Calculated properties

[rev-vdW-DF2] adsorbed CH on the Si-terminated (10-12) surface of NbSi2 at a preadsorbed Si coverage of 3.9 atoms nm⁻², 1.53 nm² cell (remark: the surface itself rearranges; an adsorbed state may be short-lived; the search may have missed a lower arrangement of the layer): nearest surface Si distance from adsorbate C = 1.82 Å, nearest surface Nb distance from adsorbate C = 2.33 Å, intramolecular C–H bond length of the adsorbed species = 1.09 Å
[rev-vdW-DF2] CH2CHCH2 adsorbed on Si-terminated MnP-type RhSi(011) (axes b < a < c) precovered with 10.1 Si per nm², 1.58 nm² cell (remark: the surface itself rearranges; an adsorbed state may be short-lived; the search may have missed a lower arrangement of the layer): nearest surface Si distance from adsorbate C = 1.90 Å, maximum C–H bond distance in the adsorbate = 1.11 Å, C-C bond length of the adsorbed species = 1.53 Å